RPBE ΔSCF on r2SCAN+rVV10 geometries predicts that a surface Ru atom (bonded to 6 Al and 4 Ru, and to 2 C of the adsorbate; 0.2 Å above the adsorbate-free surface's top heavy atom) beside intact adsorbed C2H4 on bare RuAl(110) (coverage 1.00 per nm²) (remark: its lab check passed, but had no case like this) has a ΔBE(Ru 3d5/2) vs. the substrate peak of 0.34 eV.